ZrNbMn [Imma] was studied in SCAN, where its calculated energy band gap equals 0.00 eV.

beta-Ge3N4 [P6_3/m] (started as P63/m) was studied in HSE06@PBE, where its calculated energy band gap equals 3.60 eV.

Ge2SeTe [R-3m] was studied in HSE06@PBE, where its calculated energy band gap equals 0.45 eV.

Within DFT (PBEsol), Heusler TiCo2Sn [Fm-3m] (at 1.5 GPa) is found to have a calculated energy band gap of 0.00 eV.